{"formula": "a-SiO₂ with OH coverage of 4.1 nm⁻²", "case": "C atom (in a molecule with no bond to the surface; bonded to 2 H, N and C; one of 4 alike) of intact adsorbed SiH2(NEt2)2, coverage 0.69 × 10¹⁴ cm⁻²", "xc": "HSE06 ΔSCF on r2SCAN+rVV10 geometries", "remark": "its lab check passed, but had no case like this; one small patch, and a learned potential made the glass; the surface is metastable, as it has a lower form", "core-level C 1s binding energy (from the vacuum level of the adsorbate-free surface, calibrated to one measured line) [eV]": 291.04}
{"formula": "gas-phase ion-pair formation e⁻ + Si(iBu)Cl3 → SiCl3⁻ + iBu⁺ (rearranged) + e⁻", "xc": "B2GP-PLYP-D3(BJ)//ωB97X-D3(BJ)", "remark": "not checked against measurements", "thermochemical threshold energy at 0 K [eV]": 7.46}
{"formula": "reaction Zn(C2H5)(hfac)* → Zn(hfac)* + C2H5* on Ir(111)", "case": "hfac: hexafluoroacetylacetonate", "xc": "rev-vdW-DF2", "Zn-C distance in the transition state (breaking bond) [Å]": 2.86, "magnitude of the transition state's imaginary frequency (rigid slab) [cm-1]": 40, "net Bader charge on the adsorbate in the transition state [e]": -0.26, "zero-point correction to the forward barrier [eV]": -0.02}
{"formula": "gas-phase bond fission of ZrClBr₃ yielding ZrClBr₂ + Br", "xc": "CCSD(T)//ωB97X-D3(BJ)", "remark": "not checked against measurements", "bond dissociation energy at 0 K [eV]": 4.19}
{"formula": "P42/nmc tetragonal HfO₂ containing 37.5% tin on the metal sites", "case": "fully relaxed, single Hf₂₀Sn₁₂O₆₄ SQS", "xc": "LDA", "remark": "not checked against measurements; the tetragonal cell is distorted, and is tetragonal only on average", "calculated band gap (counting any defect levels) [eV]": 3.04}
{"formula": "H-terminated Si₀.₅Ge₀.₅(100)-(2×1) (one H per dimer atom)", "case": "C atom (in C9H24HfN3; bonded to 3 H and C; one of 3 alike) of the adsorbed product of the step Si-H* + Hf(NEtMe)4 → Si-Hf(NEtMe)3* + HNEtMe, coverage 0.82 × 10¹⁴ cm⁻²", "xc": "r2SCAN ΔSCF on r2SCAN+rVV10 geometries", "remark": "its lab check passed, but had no case like this; one random arrangement of the alloy; the product may have lower forms", "core-level C 1s binding energy (from the vacuum level of the adsorbate-free surface, calibrated to one measured line) [eV]": 289.86}
{"formula": "one Zn atom on free-standing monolayer 1T-HfS2 with two S vacancies, one in each face and as close as they can be", "xc": "HSE06+rVV10 on r2SCAN+rVV10 geometries", "remark": "the same calculation in r2SCAN+rVV10 missed its lab check", "binding energy (at its deepest site, against the free atom, positive if bound) [eV]": 1.04, "energy relative to the free atom (at the transition state for passing through) [eV]": -0.02, "energy relative to an adatom on the pristine sheet (at its deepest site) [eV]": -0.85, "energy relative to an adatom on the pristine sheet (at the transition state for passing through) [eV]": 0.17}
{"formula": "oxygen interstitial defect in amorphous In-Ga-Zn oxide of metal composition In:Ga:Zn = 5:1:6", "case": "Fermi energy at EC, chemical potential set by ½O₂", "xc": "HISS", "remark": "a learned potential made the glass; not checked against measurements, and a related check on crystals missed", "standard deviation over sites of the formation energy (charge 0) [eV]": 0.33, "standard deviation over sites of the formation energy (charge -2) [eV]": 0.41}
{"formula": "wurtzite AlN with C on 4.17% of the anion sites and O on 4.17% of the anion sites", "case": "stress-free, Al48C2N44O2 cell, single domain", "xc": "r2SCAN+rVV10", "clamped-ion piezoelectric constant e33 [C/m²]": -0.42, "internal-strain part of the piezoelectric constant e33 [C/m²]": 2.01, "clamped-ion elastic constant C33 [GPa]": 463}
{"formula": "an isolated pair of neutral Ni and Ta atoms", "case": "lowest electronic state found, classical scattering by the repulsive part of the potential, by centre-of-mass energy", "xc": "scalar-relativistic MP2", "remark": "not checked against measurements; less sure, as one determinant describes the pair poorly; far from CCSD(T), as second order isn't enough", "momentum-transfer cross section (at 100 eV) [Å²]": 3.91, "momentum-transfer cross section (at 300 eV) [Å²]": 2.62}
{"formula": "clean Ge(001)-2×1, with its top layer of Bi", "case": "reaction 2 Bi (top layer) → Bi2(g) + a dimer vacancy (desorption of a group V dimer) at the two atoms of one dimer (bare Bi and bare Bi), 2.56 nm² cell", "xc": "HSE06-D3(BJ)//r2SCAN+rVV10", "remark": "not checked against measurements; for the first to leave a perfect terrace; no saddle was found", "activation barrier [eV]": 5.23}
{"formula": "loss of one H atom from adsorbed H₂O to the Ru(0001) surface, leaving OH* and H*, at an oxygen precoverage of 11.8 atoms per nm²", "case": "surface cell area 1.02 nm²", "xc": "r2SCAN+rVV10//rev-vdW-DF2", "remark": "the same calculation in rev-vdW-DF2 missed its lab check on clean surfaces' barriers; the layer rearranges into a higher form than its reference, and a lower one may exist", "activation barrier from the adsorbed reactant [eV]": 1.21}
{"formula": "Ni3Sn-type La₃Al", "case": "at the r2SCAN equilibrium geometry", "xc": "HSE06 + Boltzmann transport with a constant mean free path", "remark": "not checked against measurements", "transverse orbital magnetoresistance Δρ/ρ (averaged over three axes, with field times mean free path at 100 T nm) [%]": 2.6, "transverse orbital magnetoresistance Δρ/ρ (averaged over three axes, with field times mean free path at 1000 T nm) [%]": 46, "longitudinal orbital magnetoresistance Δρ/ρ (averaged over three axes, with field times mean free path at 100 T nm) [%]": 1.2, "longitudinal orbital magnetoresistance Δρ/ρ (averaged over three axes, with field times mean free path at 1000 T nm) [%]": 15}
{"formula": "hydrogen interstitial defect in amorphous In-Ga-Zn oxide of metal composition In:Ga:Zn = 2:1:2", "xc": "HSE06 (relaxed in HSE06)", "remark": "a learned potential made the glass; not checked against measurements; in r2SCAN it would probably ionise first at some sites", "standard deviation over sites of the lowest single-hop barrier (charge -1, H moves among the metals) [eV]": 0.30}
{"formula": "loss of one Br atom from adsorbed MoO₂Br₂ to the Mo(110) surface, leaving MoO₂Br* and Br*, at a boron precoverage of 23.2 atoms per nm²", "case": "surface cell area 1.12 nm²", "xc": "harmonic transition-state theory on RPBE//rev-vdW-DF2", "remark": "may be too fast, as any rise to the separated fragments isn't counted", "log10 of the reaction probability per collision from the gas (300 °C)": -11.6}
{"formula": "gaseous Al(OMe)2", "case": "name: dimethoxoaluminium", "xc": "CCSD(T)//ωB97X-D3(BJ)", "remark": "not checked against measurements", "vertical ionization energy [eV]": 8.04, "adiabatic ionization energy [eV]": 6.80, "vertical electron affinity [eV]": 1.10, "adiabatic electron affinity [eV]": 1.52, "anion vertical detachment energy [eV]": 1.88}
{"formula": "nitrided SiO₂ film on the Si(110) substrate", "case": "Si atom (bonded to 1 O at 1.62 Å, 1 N at 1.75 Å and 2 Si at 2.30 to 2.38 Å; 1.8 Å from the defect's centre; 0.8 Å into the Si from the interface) at an N dangling bond (backed by two Si) (charge 0; spin moment 1 μB; 0.2 Å into the Si from the interface) in a stack", "xc": "r2SCAN ΔSCF on HSE06 geometries", "remark": "atoms' shifts narrowly missed their lab check; one small model of the interface; the mean of any spin-split line; the defect has rebonded away from its first site; the frozen core made Si's shifts 12% too large in test molecules", "core-level Si 2p binding-energy shift (relative to the same atom without the defect) [eV]": 0.79}
{"formula": "gaseous YCp2", "case": "name: bis(cyclopentadienyl)yttrium", "xc": "ωB97M-V//ωB97X-D3(BJ)", "remark": "spin-contaminated", "Y 5s share of the extra electron's orbital in the relaxed anion [%]": 47, "Y 4d share of the extra electron's orbital in the relaxed anion [%]": 35, "C 2p share of the extra electron's orbital in the relaxed anion [%]": 5, "share of the extra electron's orbital in the relaxed anion that lies outside the free atoms' occupied shells [%]": 13, "root-mean-square radius of the extra electron's orbital in the relaxed anion [Å]": 2.6}
{"formula": "Pd₂In₃", "sg": "P3̄m1", "xc": "r2SCAN + SOC", "remark": "not checked against measurements", "squared Drude plasma energy (along a) [eV²]": 38.1, "squared Drude plasma energy (along c) [eV²]": 23.4}
{"formula": "P4mm PbTiO₃(001) ferroelectric capacitor with SrO-terminated SrRuO₃(001) top and bottom electrodes in short circuit", "case": "17 cation planes thick, ending in TiO2, cubic perovskite SrRuO3 strained to fit the film, abrupt single-domain model, with Zr in place of all the outermost cations at its top interface, polarized away from the top interface", "xc": "PBEsol on r2SCAN+rVV10 geometries", "remark": "not checked against measurements; sensitive to spin; carriers spilled into the film in r2SCAN+rVV10, so barriers and fields reflect a pinned band edge, not the interface", "out-of-plane electric field in the film (negative if it opposes the polarization) [MV/cm]": -3.3}
{"formula": "the gas-phase dissociation LaHEt2 → LaEt2 + H", "xc": "CCSD(T)//ωB97X-D3(BJ)", "remark": "not checked against measurements", "bond dissociation energy at 0 K [eV]": 2.97}
{"formula": "gaseous MoBr3⁺", "case": "triplet, cation of: molybdenum tribromide", "xc": "B2GP-PLYP-D3(BJ)//ωB97X-D3(BJ)", "remark": "the singlet is spin-contaminated, so the true gap may differ much", "electronic energy of the singlet relative to the triplet [eV]": 0.24}
{"formula": "gas-phase reaction [Hf(OiPr)4]2 → 2 Hf(OiPr)4", "xc": "PBE0-D3(BJ)", "remark": "not checked against measurements", "dissociation enthalpy at 298 K [kJ/mol]": 151.3, "reaction entropy at 298 K and 1 bar [J/(mol K)]": 312}
{"formula": "freestanding (011)-oriented HfO₂ thin film 8 cation layers thick, cut from the ferroelectric orthorhombic Pca2_1 phase", "case": "P ∥ c, 2 × (O → 2 F) per face, 37 Å² cell", "xc": "LDA on r2SCAN+rVV10 geometries", "remark": "not checked against measurements; includes the effect of the field from its faces' net charge; rough, as the bare film leaves this phase", "energy change from the bare film (per O replaced by 2 F, taking up HF and giving off H2O, negative if favorable) [eV]": -2.054}